Computed values

With PET-OMat-S+D3(BJ) (machine-learned potential), we obtain for MoSeTe (R3m) (-2.4% biaxial strain in the (0001) plane) a lowest zone-center optical phonon frequency (negative if imaginary) of 136.0 cm^-1. Calculations on FeB-type lanthanum monosilicide with WC yield a calculated VBM–CBM gap of 0.00 eV. Experimentally, it has a band gap of 0 eV (metallic, no gap). Calculations on MgGa$_{2}$GeN$_{4}$ (No. 82) (+0.75% biaxial strain in the (001) plane) with HSE06@PBE yield a calculated lowest direct band-gap energy E$_{dir}$ of 3.213 eV. Calculations on Sb4OSe4Te (Cm) (-0.5% biaxial strain in the (100) plane) with PBE+D3(BJ) yield a first-shell Te bond distance (max.) of 3.455 Å and a strain perpendicular to the (100) plane of 0.434 %. Calculations on S1 Se1 Te2 Zn4 (Pm, No. 6) with PBE yield a hole effective mass (harmonic mean over directions) of 0.183 m_0. With PET-MAD-S 1.6 (machine-learned potential), we obtain for Li$_{4}$AgCuP$_{2}$ (No. 160) a B$_{0}$ of 64 GPa. Calculations on ice VIII (water) with LDA yield a total energy with respect to the C2221 structure of 24.15 meV/atom. Calculations on HfSnO$_{4}$ (No. 88) (at 8 GPa) with r2SCAN yield an a of 5.012 Å, a lattice constant c of 10.36 Å, a mass density of 9.221 g/cm3, an average nearest-neighbor distance of 1.995 Å, a shortest Sn–neighbor distance in the first coordination shell of 1.973 Å and a first-shell Sn bond distance (max.) of 1.973 Å. Calculations on TiIrAl$_{2}$ (No. 139) with PBEsol yield a N(E) within ~0.2 eV of E$_{F}$ of 0.825 states/eV per atom, an average electron speed at the Fermi level of 2.663 10⁵ m/s, an electron spin polarization in an energy window around E$_{F}$ of 77.70 % and a maximum site-projected spin moment of 0.929 Bohr magnetons. Calculations on lutetium tantalate (No. 13) (-1.5% uniaxial strain along [100]) with PBE yield a strain energy of 1.356 meV/atom and an applied uniaxial stress (σ > 0 for tension) of -2.237 GPa. Calculations on BAlAs$_{2}$ (No. 156) with PET-OMat-S (machine-learned potential) yield a B$_{0}$ of 82 GPa. With PBEsol, we obtain for PbGeCSi (No. 156) (-3.6% biaxial strain in the (0001) plane, other dimensions held) a strain energy of 38.42 meV/atom and an avg. in-plane stress (+ = tension) of -9.274 GPa.